DFT (PBEsol) predicts that Hf3SnO8 [P-43m] has a volume per atom of 11.0 A^3/atom.

r2SCAN meta-GGA predicts that TiMoGe2 [Imm2] has a ΔE_f of -0.14 eV atom⁻¹.

DFT (PBEsol) predicts that Ga2NiBa [R-3m] has a resistivity ρ at 300 K of 35.3 μΩ cm.

DFT-LDA predicts that B3N2P [I-4m2] has an effective mass of electrons of 0.41 m₀.

HSE06+BSE gives Sc3LuO6 [R3] (remark: doubtful) a binding energy of the lowest Q = 0 exciton of 0.750 eV, a first bright exciton energy E_X of 5.517 eV and a n(589 nm) with excitonic effects of 2.129.

r2SCAN+D3(BJ)-ATM predicts that Cd3MgTe4 [P3m1] (remark: without LO-TO splitting) has a highest optical phonon frequency at Γ of 263 1/cm.

HSE06 hybrid DFT predicts that GaZn3Ba2 [Pmm2] has a ΔE_f of -0.24 eV atom⁻¹.

DFT-LDA predicts that Mg2La2Pd [I4/mmm] (remark: doubtful) has an electronic DOS in a window of about ±0.2 eV centered on the Fermi energy of 0.869 states/eV per atom.

r2SCAN meta-GGA gives Al3IrTi2 [R-3m] a volume per atom of 15.4 A^3/atom.

MACE-MPA-0 (machine-learned potential) predicts that Sr2SiGeO6 [P21] has a volume per atom of 15.4 A^3/atom.

r2SCAN meta-GGA predicts that SnMg2GeO6 [C2/m] has a largest normal-mode wavenumber at the simulation cell's Brillouin-zone center of 715.0 1/cm.

PET-OMat-S (machine-learned potential) gives Cu4NbCd [F-43m] a bulk modulus B_0 of 127 GPa.

HSE06 hybrid DFT gives RhRuSr2Si2 [P-4m2] a calculated bandgap of 0.00 eV.

r2SCAN meta-GGA gives AlGaAsSb [P3m1] (at a pressure of 8 GPa) (remark: without LO-TO splitting) a highest optical phonon frequency at Γ of 375 1/cm.

DFT (PBEsol) gives AlInAu2Pd2Ti2 [P-4m2] an electronic DOS in a window of about ±0.2 eV centered on the Fermi energy of 0.578 states/eV per atom, a G_Hill of 34.56 GPa, a modulus of elasticity (Hill average) of 96.62 GPa, a second-order elastic constant C11 of 228.9 GPa, a second-order elastic constant C12 of 87.85 GPa and a second-order elastic constant C13 of 153.0 GPa.

PBEsol+DMFT predicts that Nb2Pd [I4/mcm] has a calculated bandgap of 0.00 eV.

r2SCAN meta-GGA predicts that Ga2In2S5Se [C2] has a volume per atom of 20.8 A^3/atom.

DFT (PBEsol) predicts that Pt2MgSrSi2 [P-3m1] has a bulk modulus B_0 of 98 GPa.

DFT-LDA gives InNi4Sb [C2/m] (constrained to the Ni4AgSb lattice) a calculated bandgap of 0.00 eV.

rVV10 gives Mo2S2SeTe [P3m1] a ΔE_f of -0.44 eV atom⁻¹.

MACE-MPA-0 (machine-learned potential) gives MnCu2I4 [I-42m] a θ_D from elastic constants of 141.0 K.

HSE12 predicts that LuYRbF7 [Amm2] (constrained to the CsYLuF7 lattice) has a calculated E_g (direct) of 9.258 eV.

DFT-LDA gives Lu3Al [Pm-3m] (on the lattice of La3Al) an electronic DOS in a window of about ±0.2 eV centered on the Fermi energy of 0.967 states/eV per atom and a mean carrier speed at the Fermi energy of 3.588 10⁵ m/s.

r2SCAN+D3(BJ)-ATM predicts that Ga2CuLiSe3S [Cm] has a ΔE_f of -0.84 eV atom⁻¹.